Computed values

MnNiTe4 (P2/m) by BEEF-vdW -> mean density of states in a window of roughly ±0.4 eV centred on EF 0.630 states/eV per atom, spin polarisation of the electronic states near the Fermi level -8.64 %, largest local magnetic moment (spin contribution) 3.004 μ_B
Nb2VAu (P4/mmm, No. 123) by hybrid DFT (HSE06) -> mean density of states in a window of roughly ±0.2 eV centred on EF 0.697 states/eV per atom, average band velocity magnitude at EF 4.636 10⁵ m/s
CsAlSi (P-6m2) by PET-MAD-S 1.6 (machine-learned potential) -> stiffness matrix element C44 13.99 GPa, Poisson's ratio νH in the Hill approximation 0.215, isotropic aggregate VP 4.537 km s⁻¹, polycrystalline transverse sound velocity 2.732 km s⁻¹, elastic Debye temperature θD 282.2 K
SrFePtP2 (I-4m2, No. 119) by hybrid DFT (HSE06) (remark: without LO-TO splitting) -> maximum zone-center phonon frequency (no LO-TO splitting) 406 cm-1